DFT results

compound & system & theory & remark & iridium 4f7/2 electron binding energy below the Fermi level after calibration against a single experimental peak [eV] & Ir 4f7/2 CLS relative to the substrate component [eV] & initial-state term of ΔE$_B$(Ir 4f7/2) relative to the substrate line [eV] & Ir 4f7/2 core-level shift from the substrate line (final-state part only) [eV] \\
\hline
(2×2)-O_fcc/Ir(111) at θ_O = 0.25 & surface Ir atom (bonded to H and 9 Ir, and to Si of the adsorbate; 1.1 Å below the adsorbate-free surface's top heavy atom) beside reacted SiH2 (split into SiH (on Ir and O) and H (on Ir)), coverage 0.98 × 10¹⁴ cm⁻² & r2SCAN ΔSCF on r2SCAN+rVV10 geometries & its lab check passed, but had no case like this; other products may be lower & 60.62 & -0.19 & -0.47 & 0.28 \\